Calculated properties

[TASK on r2SCAN+rVV10 geometries] HfS2 (P-3m1) with As on 2.08% of the S sites (6.2×10²⁰ cm⁻³), bulk layered crystal, periodic array of neutral dopants, at the undoped r2SCAN+rVV10 lattice, no spin-orbit coupling (remark: not checked against measurements; the valence band edge is ill-defined): theoretical mean energy of the second-lowest minority-spin As p level in the gap (above the valence band edge) = 0.88 eV, theoretical bottom of the second-lowest minority-spin As p level in the gap (above the valence band edge) = 0.83 eV, theoretical top of the second-lowest minority-spin As p level in the gap (above the valence band edge) = 0.92 eV, filling of the second-lowest minority-spin As p level in the gap = 0.0 %, share on As of the second-lowest minority-spin As p level in the gap = 37 %